DFT results

Task: estimate the r2SCAN+rVV10 result for a single Co adatom on Ag(111) under 1.5% of biaxial compression.
Answer: nearest Ag neighbor distance in the transition-state geometry of the most favorable hop 2.51 angstrom, Δz from the clean surface's topmost atom, at the saddle point of the hop with the lowest activation energy 1.89 angstrom, Bader charge at the transition state of the lowest-barrier hop 0.22 e and magnitude of the adatom's Hirshfeld spin moment at the transition state of the lowest-barrier hop 2.16 μ_B